Q: What does hybrid DFT (HSE06) give for interstitial H in amorphous InGaZnO4 of low density (5.53 g/cm³) (mean over sites) (remark: a learned potential made the glass; not checked against measurements; in r2SCAN it would probably ionise first at some sites)?
A: The lowest single-hop barrier (charge -1, H moves among the metals) is 0.92 eV.